First-principles data

When RuRhCo2Al4 (space group I4/mmm, tetragonal) is calculated with HSE06, the incompressibility is 211 GPa.
When Cu4S3Se (space group P-4m2, tetragonal) is calculated with PBEsol, the incompressibility is 93 GPa.
We ran PBEsol+D3(BJ) on MgLi2SnS4 (space group I-42m, tetragonal) and found that its incompressibility is 44 GPa.
We ran HSE06 on Rh4NiPtAl6 (space group C2/m) and found that its incompressibility is 205 GPa.
When Ag6Cu (space group R-3, rhombohedral) is calculated with GFN1-xTB (tight binding), the incompressibility is 109 GPa.
We ran PBEsol on PtSTe (space group F-43m, cubic) and found that its incompressibility is 46 GPa.
When Ca2MnZnO2SeS (space group P3m1) is calculated with MACE-MPA-0 (machine-learned potential), the incompressibility is 64 GPa.
When BaSrAgP (space group F-43m, cubic) is calculated with PET-MAD-S 1.6 (machine-learned potential), the incompressibility is 39 GPa.
When Cd4In2AsPN8 (space group Pm) is calculated with PET-OMat-S (machine-learned potential), the incompressibility is 124 GPa.
When W2CoPtNi2 (space group P4mm) is calculated with PBEsol, the incompressibility is 275 GPa.
We ran PBEsol on WCo2Pt (space group P4/mmm) and found that its incompressibility is 311 GPa.
When La4BiSbSe2 (space group P2/m, monoclinic) is calculated with PBEsol, the incompressibility is 65 GPa.